DFT results

Hf1 Mo1 O8 Ti1 Zr1 [P222, No. 16], -0.8% strain applied along the [010] axis / r²SCAN+SOC / largest local magnetic moment (spin contribution): 1.623 μ_B / maximum absolute local orbital moment: 0.065 μ_B
Fe4 In5 Ir1 [P4/mmm, No. 123] / PBEsol (remark: doubtful: the average over energy may be far from the value at the Fermi level itself, and can even change the other way) / mean density of states in a window of roughly ±0.2 eV centred on EF: 1.083 states/eV per atom
Sc5 Se4 Sn1 [I4/m, No. 87] / PBEsol / volume: 21 A^3/atom
Cd1 Mn3 Se2 Te2 [R3m, No. 160] / LDA (remark: not the ground state) / calculated energy gap: 0.0 eV
Ni1 O6 Sr2 U1 [Fm-3m, No. 225] / HSE06 (remark: doubtful: it includes the strain energy of another functional's geometry) / E_form: -2.9 eV per atom
orthorhombic molybdenum monoboride, -0.8% strain applied along the [010] axis / HSE06 (remark: doubtful: the k-mesh, or the interpolation on it, may be too coarse) / mean density of states in a window of roughly ±0.2 eV centred on EF: 0.335 states/eV per atom / Fermi velocity averaged over the Fermi surface: 7.386 10⁵ m/s
AsS2 [C2/m] / DSH / calculated energy gap: 1.6 eV
Ba2 Bi1 Hg2 O1 P1 [Cm, No. 8] / LDA (remark: doubtful: the cells may differ in a second way, such as a distortion that only some of them made, so their differences needn't come from the stated change) / mean density of states in a window of roughly ±0.2 eV centred on EF: 0.065 states/eV per atom